r²SCAN predicts that KTaO3 (space group Pm-3m) (cubic perovskite structure, in tension along [111], other stresses relaxed) (remark: run without spin, though a magnetic state lies lower at the highest stress; past the first instability in r2SCAN) has a transverse strain (perpendicular to the load and to [1-10], at 1% tensile strain) of -0.3 %, a transverse strain (perpendicular to the load and to [1-10], at 2.5% tensile strain) of -0.7 %, a transverse strain (perpendicular to the load and to [1-10], at 5% tensile strain) of -1.3 %, a transverse strain (perpendicular to the load and to [1-10], at 7.5% tensile strain) of -2.0 %, a transverse strain (perpendicular to the load and to [1-10], at 10% tensile strain) of -2.5 % and a transverse strain (perpendicular to the load and to [1-10], at 12.5% tensile strain) of -3.1 %.
r²SCAN predicts that cubic AlFe (space group Pm-3m, cubic) (stretched along [111], otherwise unconstrained) (remark: a lower, probably false magnetic state was set aside; run without spin, though a magnetic state lies lower at the highest stress; past the first instability in r2SCAN) has a transverse strain (along [1-10], at 17.5% tensile strain) of -3.3 %, a transverse strain (along [1-10], at 20% tensile strain) of -3.8 %, a transverse strain (along [1-10], at 22.5% tensile strain) of -4.3 %, a transverse strain (along [1-10], at 25% tensile strain) of -4.7 %, a transverse strain (along [1-10], at 27.5% tensile strain) of -5.1 % and a transverse strain (along [1-10], at 30% tensile strain) of -5.6 %.
r²SCAN predicts that HfSi2 (space group Cmcm) (C49 structure, axes c < a < b, in tension along [010], other stresses relaxed) has a transverse strain (along [100], at 15% tensile strain) of -2.7 %, a transverse strain (along [100], at 17.5% tensile strain) of -3.1 %, a transverse strain (along [100], at 20% tensile strain) of -3.4 %, a transverse strain (along [100], at 22.5% tensile strain) of -4.0 %, a transverse strain (along [100], at 25% tensile strain) of -4.6 % and a transverse strain (along [100], at 27.5% tensile strain) of -5.5 %.
r²SCAN predicts that cubic Al2MgO4 (space group Fd-3m, cubic) (spinel structure, uniaxial tension along [110], other stresses relaxed) has a transverse strain (along [001], at 1% tensile strain) of -0.6 %, a transverse strain (along [001], at 2.5% tensile strain) of -1.5 %, a transverse strain (along [001], at 5% tensile strain) of -3.2 %, a transverse strain (along [001], at 7.5% tensile strain) of -5.0 %, a transverse strain (along [001], at 10% tensile strain) of -6.9 % and a transverse strain (along [001], at 12.5% tensile strain) of -9.2 %.
r²SCAN predicts that cubic ScAl3 (space group Pm-3m, cubic) (L1₂ structure, superimposed hydrostatic pressure of 8 GPa, [111] tension, other stresses relaxed, stress and strain relative to the pressurized cell) has a transverse strain (along [1-10], at 15% tensile strain) of -1.5 %, a transverse strain (along [1-10], at 17.5% tensile strain) of -1.7 %, a transverse strain (along [1-10], at 20% tensile strain) of -1.8 %, a transverse strain (along [1-10], at 22.5% tensile strain) of -2.0 %, a transverse strain (along [1-10], at 25% tensile strain) of -2.1 % and a transverse strain (along [1-10], at 27.5% tensile strain) of -2.1 %.
r²SCAN gives hexagonal SiC (space group P63mc, hexagonal) (hexagonal wurtzite, tensile loading parallel to [10-10], cell otherwise free to deform) a transverse strain (perpendicular to the load and to [-12-10], at 1% tensile strain) of -0.1 %, a transverse strain (perpendicular to the load and to [-12-10], at 2.5% tensile strain) of -0.2 %, a transverse strain (perpendicular to the load and to [-12-10], at 5% tensile strain) of -0.4 %, a transverse strain (perpendicular to the load and to [-12-10], at 7.5% tensile strain) of -0.5 %, a transverse strain (perpendicular to the load and to [-12-10], at 10% tensile strain) of -0.7 % and a transverse strain (perpendicular to the load and to [-12-10], at 12.5% tensile strain) of -0.8 %.
r²SCAN gives InAs (space group F-43m) (in compression along [110], other stresses relaxed) a transverse strain (perpendicular to the load and to [001], at 0.8% compressive strain) of 0.0 %, a transverse strain (perpendicular to the load and to [001], at 2% compressive strain) of 0.0 %, a transverse strain (perpendicular to the load and to [001], at 4% compressive strain) of 0.1 %, a transverse strain (perpendicular to the load and to [001], at 6% compressive strain) of 0.1 %, a transverse strain (perpendicular to the load and to [001], at 8% compressive strain) of 0.2 % and a transverse strain (perpendicular to the load and to [001], at 10% compressive strain) of 0.3 %.
r²SCAN gives cubic BeSe (space group F-43m, cubic) (stretched along [100], otherwise unconstrained) (remark: past the first instability in r2SCAN) a transverse strain (along [010], at 45% tensile strain) of -3.3 %, a transverse strain (along [010], at 47.5% tensile strain) of -3.2 %, a transverse strain (along [010], at 50% tensile strain) of -3.0 %, a transverse strain (along [010], at 52.5% tensile strain) of -2.9 %, a transverse strain (along [010], at 55% tensile strain) of -2.9 % and a transverse strain (along [010], at 57.5% tensile strain) of -2.9 %.
GGA-PBEsol predicts that hexagonal Co (space group P63/mmc, hexagonal) (stretched along [0001], otherwise unconstrained) (remark: past the first instability in PBEsol) has a transverse strain (along [2-1-10], at 27.5% tensile strain) of -3.3 %, a transverse strain (along [2-1-10], at 30% tensile strain) of -3.5 %, a transverse strain (along [2-1-10], at 32.5% tensile strain) of -3.6 % and a transverse strain (along [2-1-10], at 35% tensile strain) of -3.7 %.
r²SCAN predicts that tetragonal SnO2 (space group P42/mnm, tetragonal) (rutile type, tensile loading in the [001] direction, transverse and shear stresses relaxed) has a transverse strain (perpendicular to the load and to [100], at 15% tensile strain) of -4.6 %, a transverse strain (perpendicular to the load and to [100], at 17.5% tensile strain) of -5.2 % and a transverse strain (perpendicular to the load and to [100], at 20% tensile strain) of -5.8 %.
r²SCAN predicts that an ordered alloy with Zn substituting for 1 of 16 Ge atoms in Ge (space group Fd-3m, cubic) (Ge15Zn (F-43m), uncharged cell, stretched in the [111] direction with all other strains free to relax) has a transverse strain (along [1-10], at 1% tensile strain) of -0.2 %, a transverse strain (along [1-10], at 2.5% tensile strain) of -0.6 %, a transverse strain (along [1-10], at 5% tensile strain) of -1.1 %, a transverse strain (along [1-10], at 7.5% tensile strain) of -1.5 %, a transverse strain (along [1-10], at 10% tensile strain) of -1.8 % and a transverse strain (along [1-10], at 12.5% tensile strain) of -2.1 %.
r²SCAN predicts that ZrB2 (space group P6/mmm) (AlB2-type structure, in tension along [2-1-10], other stresses relaxed) (remark: past the first instability in r2SCAN) has a transverse strain (perpendicular to the load and to [0001], at 12.5% tensile strain) of -0.2 %, a transverse strain (perpendicular to the load and to [0001], at 15% tensile strain) of -0.2 %, a transverse strain (perpendicular to the load and to [0001], at 17.5% tensile strain) of -0.3 %, a transverse strain (perpendicular to the load and to [0001], at 20% tensile strain) of -0.5 %, a transverse strain (perpendicular to the load and to [0001], at 22.5% tensile strain) of -0.6 % and a transverse strain (perpendicular to the load and to [0001], at 25% tensile strain) of -0.7 %.
r²SCAN gives an ordered alloy with Y substituting for 1 of 16 W atoms in W (space group Im-3m, cubic) (neutral W15Y supercell, space group Pm-3m, uniaxial tension along [100], transverse stresses relaxed) a transverse strain (along [010], at 1% tensile strain) of -0.3 %, a transverse strain (along [010], at 2.5% tensile strain) of -0.7 %, a transverse strain (along [010], at 5% tensile strain) of -1.3 %, a transverse strain (along [010], at 7.5% tensile strain) of -2.0 %, a transverse strain (along [010], at 10% tensile strain) of -2.7 % and a transverse strain (along [010], at 12.5% tensile strain) of -3.5 %.